| crystal | symmetry | case | method | remark | magnetization M [μB/atom] |
|---|---|---|---|---|---|
| FeCo2Ni | P4mm | - | r²SCAN | - | 1.76 |
| CaMnSb2 | P4/nmm | - | r²SCAN | not the ground state | 0.95 |
| CoPt5 | P-62m | - | r²SCAN | - | 0.73 |
| CoNi (1 0 0) | Pnma | 8.5 Å film | r²SCAN | - | 1.32 |